{"compound": "CdI2-type SiS2", "space_group": "P-3m1, No. 164", "system": "sheet, number of layers: 3", "method": "r²SCAN+D3(BJ)", "remark": "doubtful: two programs disagree under rVV10", "hole mass (harmonic mean over directions) [m_e]": 0.341}
{"compound": "Se5S3", "space_group": "P1, No. 1", "method": "PBEsol+D3", "remark": "doubtful: the gap is so narrow that the bands may be inverted", "hole mass (harmonic mean over directions) [m_e]": 0.247}
{"compound": "PdGeSe3", "space_group": "C2/m", "method": "r²SCAN+rVV10", "hole mass (harmonic mean over directions) [m_e]": 1.104, "median energy of the optical transitions [eV]": 3.475}
{"compound": "Zn3STeSe", "space_group": "Cc", "method": "GLLB-SC", "hole mass (harmonic mean over directions) [m_e]": 0.327}